First-principles data

| compound | symmetry | system | theory | Drude plasma frequency [eV] |
|---|---|---|---|---|
| CaRhO3 | Cmcm | wavelength: 633, thickness: 10 | PBEsol, from the optical spectrum | 1.40 |
| KMg2InP | P4/nmm, no. 129 | - | r2SCAN+rVV10, from the optical spectrum | 3.76 |
| LiHfS2 | P-3m1, no. 164 | - | r2SCAN+rVV10, from the optical spectrum | 4.59 |
| NbO (niobium monoxide) | Pm-3m, no. 221 | - | r2SCAN, from the optical spectrum | 5.38 |
| Mn5Si3-type pentamolybdenum trisilicide | - | - | r2SCAN, from the optical spectrum | 3.31 |
| Pd2AlSi | Fm-3m | wavelength: 633, thickness: 10 | PBEsol, from the optical spectrum | 6.62 |
| ScPt2Zn | Fm-3m | - | r2SCAN, from the optical spectrum | 7.16 |
| BaMg4Cd4 | I4/mmm, no. 139 | - | r2SCAN+rVV10, from the optical spectrum | 5.54 |
| SrPd3 | Pm-3m, no. 221 | - | r2SCAN, from the optical spectrum | 3.99 |
| Hg3O | P-1, no. 2 | - | r2SCAN+rVV10, from the optical spectrum | 2.93 |
| CaBe2Ge2-type SrPd2Sb2 | - | - | r2SCAN, from the optical spectrum | 4.07 |
| Li2CaGa2 | I4/mmm | wavelength: 633, thickness: 10 | PBE, from the optical spectrum | 5.37 |